Computed values

| Compound | Space group | Method | Elastic stiffness constant C11 [GPa] | Elastic stiffness constant C12 [GPa] | Elastic stiffness constant C13 [GPa] | Elastic stiffness constant C33 [GPa] | Elastic stiffness constant C44 [GPa] |
|---|---|---|---|---|---|---|---|
| PdPtSe2 | #164 | MACE-MPA-0 (machine-learned potential) | 125.4 | 138.6 | 99.45 | 189.7 | -4.38 |